Simulation summary

## Rb10MnGa3Al6O20(OH)4 (P1)
r2SCAN+rVV10 results
calculated VBM–CBM gap: 0.49 eV

## tetragonal KSr5Ti4NbVN12 (P4mm)
r²SCAN results
ρ: 4.63 g/cm3
atomization energy per atom: 5.49 eV atom⁻¹
density of states at the Fermi energy: 0.081 per eV per atom

## monoclinic Mg5CBi2 (C2/m)
r2SCAN+rVV10 results
heat of formation: -0.16 eV atom⁻¹

## orthorhombic indium titanium oxide InTiO3 (Cmc21)
r2SCAN+U results
total magnetic moment per atom: 0.00 μB/atom

## monoclinic rhodium tantalum molybdenum oxide RhTaMoO7 (P21/c)
r2SCAN+rVV10 results
cell volume per atom: 11.2 Å³/atom

## monoclinic Ti6CN3 (P21/m)
r²SCAN results
heat of formation: -1.39 eV atom⁻¹

## triclinic TiSiOF6 (P-1)
r2SCAN+rVV10 results
heat of formation: -3.47 eV atom⁻¹

## HoRh3B2 (P6/mmm)
r²SCAN results
ρ: 10.56 g/cm3
energy above the lowest-energy combination of other phases: -4 meV/atom
density of states at the Fermi energy: 0.35 per eV per atom

## triclinic copper scandium oxide CuSc2O4 (P-1)
r²SCAN results
total magnetic moment per atom: 0.00 μB/atom

## monoclinic zinc indium aluminum nitride Zn3InAlN4 (Pc)
r²SCAN results
cell volume per atom: 12.2 Å³/atom

## BiCuSe2 (Pnma)
r2SCAN+rVV10 results
cell volume per atom: 24.6 Å³/atom

## orthorhombic yttrium boride Y6B (Pmma)
r²SCAN results
heat of formation: -0.12 eV atom⁻¹

## rhombohedral manganese platinum oxide MnPtO3 (R3c)
r2SCAN+U results
rigidity modulus: 69 GPa
Young modulus: 186 GPa

## trigonal Co4Rh5Pt intermetallic (P-3m1)
r²SCAN results
remark: the magnetic order is undecided
maximum local moment m_max: 2.09 μB
saturation magnetization: 0.76 T
magnitude of the spin polarisation P at the Fermi energy: 22 %
min(E_non-FM) − E_FM: 3 meV per magnetic atom

## orthorhombic strontium metaplumbate
r2SCAN+rVV10 results
total magnetic moment per atom: 0.00 μB/atom

## tetragonal CaY4Co4RuC5 (P42/m)
r²SCAN results
cell volume per atom: 15.7 Å³/atom